Simulation summary

formula, case, theory, result
an isolated pair of neutral K and Br atoms, "lowest electronic state found, spin-unrestricted", scalar-relativistic r²SCAN, expectation value of the total spin-squared operator S² at r = 1.8 Å 0.00; expectation value of the total spin-squared operator S² at r = 2 Å 0.00; expectation value of the total spin-squared operator S² at r = 2.2 Å 0.00; expectation value of the total spin-squared operator S² at r = 2.4 Å 0.00
isolated neutral Mg–Tl diatomic system, "unrestricted formalism, lowest electronic state obtained", scalar-relativistic r²SCAN, expectation value of the total spin-squared operator S² at r = 2 Å 0.78; expectation value of the total spin-squared operator S² at r = 2.2 Å 0.78; expectation value of the total spin-squared operator S² at r = 2.4 Å 0.78; expectation value of the total spin-squared operator S² at r = 2.6 Å 0.77; expectation value of the total spin-squared operator S² at r = 2.8 Å 0.76
isolated neutral Co–Tl diatomic system, "unrestricted formalism, lowest electronic state obtained", scalar-relativistic r²SCAN, expectation value of the total spin-squared operator S² at r = 0.8 Å 2.01; expectation value of the total spin-squared operator S² at r = 0.9 Å 2.02; expectation value of the total spin-squared operator S² at r = 1 Å 2.02; expectation value of the total spin-squared operator S² at r = 1.1 Å 2.01; expectation value of the total spin-squared operator S² at r = 1.2 Å 2.13; expectation value of the total spin-squared operator S² at r = 1.3 Å 0.00
isolated neutral Rb–Rh diatomic system, "unrestricted formalism, lowest electronic state obtained", scalar-relativistic r²SCAN, expectation value of the total spin-squared operator S² at r = 2.2 Å 0.31
isolated neutral Ne–Bi diatomic system, "unrestricted formalism, lowest electronic state obtained", scalar-relativistic r²SCAN, expectation value of the total spin-squared operator S² at r = 0.6 Å 0.76; expectation value of the total spin-squared operator S² at r = 0.7 Å 0.76; expectation value of the total spin-squared operator S² at r = 0.8 Å 0.75; expectation value of the total spin-squared operator S² at r = 0.9 Å 0.75; expectation value of the total spin-squared operator S² at r = 1 Å 0.76; expectation value of the total spin-squared operator S² at r = 1.1 Å 0.76
isolated neutral H–C diatomic system, "unrestricted formalism, lowest electronic state obtained", scalar-relativistic r²SCAN, expectation value of the total spin-squared operator S² at r = 0.05 Å 3.76; expectation value of the total spin-squared operator S² at r = 0.07 Å 3.76; expectation value of the total spin-squared operator S² at r = 0.1 Å 3.76; expectation value of the total spin-squared operator S² at r = 0.125 Å 3.76; expectation value of the total spin-squared operator S² at r = 0.15 Å 3.76; expectation value of the total spin-squared operator S² at r = 0.2 Å 3.75
isolated neutral Cl–Bi diatomic system, "unrestricted formalism, lowest electronic state obtained", scalar-relativistic r²SCAN, expectation value of the total spin-squared operator S² at r = 0.3 Å 0.00; expectation value of the total spin-squared operator S² at r = 0.35 Å 0.00; expectation value of the total spin-squared operator S² at r = 0.4 Å 0.00; expectation value of the total spin-squared operator S² at r = 0.45 Å 0.00; expectation value of the total spin-squared operator S² at r = 0.5 Å 6.01; expectation value of the total spin-squared operator S² at r = 0.6 Å 2.42
isolated neutral Mg–Co diatomic system, "unrestricted formalism, lowest electronic state obtained", scalar-relativistic r²SCAN, expectation value of the total spin-squared operator S² at r = 0.15 Å 0.76; expectation value of the total spin-squared operator S² at r = 0.2 Å 0.76; expectation value of the total spin-squared operator S² at r = 0.25 Å 0.76; expectation value of the total spin-squared operator S² at r = 0.3 Å 0.75; expectation value of the total spin-squared operator S² at r = 0.35 Å 0.75; expectation value of the total spin-squared operator S² at r = 0.4 Å 0.76
isolated neutral H–Mo diatomic system, "unrestricted formalism, lowest electronic state obtained", scalar-relativistic r²SCAN, expectation value of the total spin-squared operator S² at r = 0.05 Å 8.76; expectation value of the total spin-squared operator S² at r = 0.07 Å 8.76; expectation value of the total spin-squared operator S² at r = 0.1 Å 8.75; expectation value of the total spin-squared operator S² at r = 0.125 Å 8.75; expectation value of the total spin-squared operator S² at r = 0.15 Å 8.75; expectation value of the total spin-squared operator S² at r = 0.2 Å 8.75
an isolated pair of neutral V and W atoms, "lowest electronic state found, spin-unrestricted", scalar-relativistic r²SCAN, expectation value of the total spin-squared operator S² at r = 0.7 Å 0.75; expectation value of the total spin-squared operator S² at r = 0.8 Å 0.75; expectation value of the total spin-squared operator S² at r = 0.9 Å 0.75; expectation value of the total spin-squared operator S² at r = 1 Å 0.75; expectation value of the total spin-squared operator S² at r = 1.1 Å 0.75; expectation value of the total spin-squared operator S² at r = 1.2 Å 0.75
isolated neutral Sb–Lu diatomic system, "unrestricted formalism, lowest electronic state obtained", scalar-relativistic r²SCAN, expectation value of the total spin-squared operator S² at r = 1.5 Å 0.00; expectation value of the total spin-squared operator S² at r = 1.6 Å 0.00; expectation value of the total spin-squared operator S² at r = 1.8 Å 0.00; expectation value of the total spin-squared operator S² at r = 2 Å 0.00; expectation value of the total spin-squared operator S² at r = 2.2 Å 0.00; expectation value of the total spin-squared operator S² at r = 2.4 Å 0.00
isolated neutral Ir–Pt diatomic system, "unrestricted formalism, lowest electronic state obtained", scalar-relativistic r²SCAN, expectation value of the total spin-squared operator S² at r = 1 Å 3.76; expectation value of the total spin-squared operator S² at r = 1.1 Å 3.76; expectation value of the total spin-squared operator S² at r = 1.2 Å 0.76; expectation value of the total spin-squared operator S² at r = 1.3 Å 0.76; expectation value of the total spin-squared operator S² at r = 1.4 Å 0.76; expectation value of the total spin-squared operator S² at r = 1.5 Å 0.76
isolated neutral Ar–Bi diatomic system, "unrestricted formalism, lowest electronic state obtained", scalar-relativistic r²SCAN, expectation value of the total spin-squared operator S² at r = 0.3 Å 0.76; expectation value of the total spin-squared operator S² at r = 0.35 Å 0.76; expectation value of the total spin-squared operator S² at r = 0.4 Å 0.76; expectation value of the total spin-squared operator S² at r = 0.45 Å 0.76; expectation value of the total spin-squared operator S² at r = 0.5 Å 3.76; expectation value of the total spin-squared operator S² at r = 0.6 Å 3.76
an isolated pair of neutral Si atoms, "lowest electronic state found, spin-unrestricted", scalar-relativistic r²SCAN, expectation value of the total spin-squared operator S² at r = 1.5 Å 0.00; expectation value of the total spin-squared operator S² at r = 1.6 Å 0.00; expectation value of the total spin-squared operator S² at r = 1.8 Å 2.01; expectation value of the total spin-squared operator S² at r = 2 Å 2.01
isolated neutral Mg–Sb diatomic system, "unrestricted formalism, lowest electronic state obtained", scalar-relativistic r²SCAN, expectation value of the total spin-squared operator S² at r = 0.2 Å 0.75; expectation value of the total spin-squared operator S² at r = 0.25 Å 0.75; expectation value of the total spin-squared operator S² at r = 0.3 Å 3.76; expectation value of the total spin-squared operator S² at r = 0.35 Å 0.75; expectation value of the total spin-squared operator S² at r = 0.45 Å 0.75; expectation value of the total spin-squared operator S² at r = 0.5 Å 0.75
isolated neutral Sc–Ni diatomic system, "unrestricted formalism, lowest electronic state obtained", scalar-relativistic r²SCAN, expectation value of the total spin-squared operator S² at r = 1.1 Å 0.77; expectation value of the total spin-squared operator S² at r = 1.2 Å 0.78; expectation value of the total spin-squared operator S² at r = 1.3 Å 0.80; expectation value of the total spin-squared operator S² at r = 1.4 Å 0.76; expectation value of the total spin-squared operator S² at r = 1.5 Å 0.76; expectation value of the total spin-squared operator S² at r = 1.6 Å 0.76